Simulation summary

[HSE06 on r²SCAN+rVV10 geometries] unsupported 6-cation-layer HfO2 (100) slab cleaved from the centrosymmetric orthorhombic Pbcn phase, +3% biaxially strained bare slab, indexed to a 4.9 × 5.7 × 5.2 Å cell (remark: not checked against measurements): surface energy γ (mean of both faces, relative to the equally strained crystal) = 1.7 J m-2, energy relative to the unstrained bulk monoclinic (P21/c) phase = 640.4 meV per cation, total energy of the uncleaved crystal at matching strain relative to that of undeformed monoclinic bulk (space group P21/c) = 99.2 meV per cation, absolute value of the vacuum-level discontinuity across the film = 0.00 eV
[one-shot HSE06 on r²SCAN+rVV10 orbitals and geometries] free-standing ZrO2 slab (parent phase: monoclinic P21/c, orientation: (-111), cation layers: 5), surface excess of 4 O per 44 Å² on each side, as peroxo species (remark: not checked against measurements): surface energy γ (mean of both faces, relative to the crystal and free O2 at 0 K) = 2.2 J m-2, energy with respect to the bulk monoclinic (P21/c) phase and isolated O2 at 0 K = 602.6 meV per cation, oxygen adsorption energy E_ads per adatom in the peroxo configuration, with respect to the clean film and O2 (exothermic if negative) = 0.784 eV, ionisation energy minus that of the adsorbate-free film (taken from the bulk valence band edge, mean of both sides) = 1.65 eV
[LDA on r²SCAN+rVV10 geometries] a free-standing (-111) film of 5 cation layers cut from monoclinic (P21/c) Hf0.5Zr0.5O2, Hf and Zr in alternate planes, with 2 × (O replaced by 2 F) on each face per 44 Å² cell (remark: not checked against measurements): surface energy γ (mean of both faces, relative to the crystal and free HF and H2O at 0 K) = -0.2 J m-2, formation energy relative to bulk monoclinic P21/c and gas-phase HF and H2O at 0 K = -64.9 meV per cation, reaction energy relative to the bare film per O replaced by 2 F, consuming HF and releasing H2O (negative if favorable) = -2.166 eV, absolute value of the vacuum-level discontinuity across the film = 0.79 eV